Calculated properties

- zinc-blende GaAs, W_i defect, neutral, 1e20 defects/cm³: r2SCAN + T-matrix and Boltzmann transport (remark: this method missed its lab check) lattice thermal conductivity κL at 300 K with the defect modeled as a massless force-constant perturbation 21.1 W m⁻¹ K⁻¹
- MgO in Fm-3m, F_i defect, charge -1, no free-carrier scattering, 1e20 defects/cm³: PBEsol (partly with r2SCAN force constants) + T-matrix and Boltzmann transport (remark: the same calculation in r2SCAN missed its lab check on dopants that give free carriers; the defect's scattering is probably a little low; may not be converged in the phonon mesh) phonon thermal conductivity kph at 300 K for a Casimir length of 20 nm 15.3 W m⁻¹ K⁻¹, phonon thermal conductivity kph at 300 K for a Casimir length of 100 nm 22.5 W m⁻¹ K⁻¹, phonon thermal conductivity kph at 300 K for a Casimir length of 1000 nm 28.5 W m⁻¹ K⁻¹
- α-Al2O3 in R-3c, Co_Al defect, neutral, 1e20 defects/cm³, averaged over directions: PBEsol (partly with r2SCAN force constants) + T-matrix and Boltzmann transport (remark: the same calculation in r2SCAN missed its lab check) phonon thermal conductivity kph at 300 K for a Casimir length of 20 nm 12.0 W m⁻¹ K⁻¹, phonon thermal conductivity kph at 300 K for a Casimir length of 100 nm 19.7 W m⁻¹ K⁻¹, phonon thermal conductivity kph at 300 K for a Casimir length of 1000 nm 28.8 W m⁻¹ K⁻¹
- tetragonal GeO2, Si_Ge defect, neutral, 1e20 defects/cm³, averaged over directions: r2SCAN + T-matrix and Boltzmann transport (remark: this method missed its lab check) lattice thermal conductivity at 300 K with defect scattering from the mass difference only 50.4 W m⁻¹ K⁻¹, phonon thermal conductivity at 300 K with defect-induced force-constant changes but no mass difference 51.8 W m⁻¹ K⁻¹
- β-Ga2O3 in C2/m, Sn on Ga's site, octahedral Ga site, charge +1, no free-carrier scattering, 1e20 defects/cm³, axes b < c < a: r2SCAN + T-matrix and Boltzmann transport (remark: this method missed its lab check on dopants that give free carriers; the defect's scattering is probably a little low) lattice contribution to the thermal conductivity parallel to a at 300 K 13.5 W m⁻¹ K⁻¹, lattice thermal conductivity along the b axis at 300 K 21.7 W m⁻¹ K⁻¹, lattice contribution to the thermal conductivity normal to both the a and b axes at 300 K 17.5 W m⁻¹ K⁻¹
- 4H-SiC in P63mc, Pb_Si defect, 4H polytype, hexagonal (h) Si site, neutral, 1e20 defects/cm³, averaged over directions: HSE06 (partly with r2SCAN force constants) + T-matrix and Boltzmann transport (remark: the same calculation in r2SCAN missed its lab check; from a small supercell, whose images affect the defect strongly) phonon thermal conductivity kph at 300 K for a Casimir length of 20 nm 26.8 W m⁻¹ K⁻¹, phonon thermal conductivity kph at 300 K for a Casimir length of 100 nm 58.3 W m⁻¹ K⁻¹, phonon thermal conductivity kph at 300 K for a Casimir length of 1000 nm 89.8 W m⁻¹ K⁻¹
- C in Fd-3m, N_i defect, charge +1, no free-carrier scattering: PBEsol (partly with r2SCAN force constants) + T-matrix and Boltzmann transport (remark: the same calculation in r2SCAN missed its lab check on dopants that give free carriers; from a small supercell, whose images affect the defect strongly; the force constants are rough) lattice thermal conductivity at 300 K for a defect concentration of 1 × 10¹⁷ cm⁻³ 2300 W m⁻¹ K⁻¹, lattice thermal conductivity κL (300 K, 1e18 defects/cm³) 2190 W m⁻¹ K⁻¹, lattice thermal conductivity κl (300 K, 1e19 defects/cm³) 1570 W m⁻¹ K⁻¹, 300 K lattice thermal conductivity at a defect density of 1E20 cm-3 662 W m⁻¹ K⁻¹
- zinc-blende AlSb, C_Al defect, charge +1, no free-carrier scattering, 1e20 defects/cm³: r2SCAN + T-matrix and Boltzmann transport (remark: this method missed its lab check on dopants that give free carriers) lattice thermal conductivity at 300 K with defect scattering from the mass difference only 59.6 W m⁻¹ K⁻¹